Simulation summary

r2SCAN predicts that interstitial O atom in the vicinity of the a-Al2O3/a-InGaZnO4 interface (0.9 Å into the amorphous Al2O3 from interface 2, bonded to 2 O at charge +2, bonded to 3 Al at charge -2) (remark: one site in one model; shallow levels aren't counted; its depth differs with its charge) has a q(EF = E_VBM), a-InGaZnO4 of 1 e and a thermodynamically stable charge state for EF at the a-InGaZnO4 CBM of -2 e.

HSE06 gives Mn on B's site in BN in F-43m (charge -1, spin 5/2, about Td symmetry, nucleus: N with 3 B at 1.50 Å and 1 Mn at 1.86 Å, 1.86 Å from the atom with the most spin, mean of 4 alike) a smallest-magnitude principal value of the ¹⁴N hyperfine tensor of 0.87 MHz, an intermediate-magnitude principal value of the ¹⁴N hyperfine tensor of -1.38 MHz, an A(¹⁴N) principal value (largest in magnitude) of -1.38 MHz and a core contribution to A_iso(¹⁴N) of -0.63 MHz.